crystal & case & method & mean BEC of S perpendicular to c [e] & mean Z*$_{33}$ of S (3 ∥ c) [e] \\
\hline
anion-substituted WZ Zn$_{0.67}$Mg$_{0.33}$O ([S] = 4.17% of anions) & stress-free, Zn$_{32}$Mg$_{16}$O$_{46}$S$_2$ SQS supercell, one configuration & r2SCAN+rVV10 & -1.44 & -1.56 \\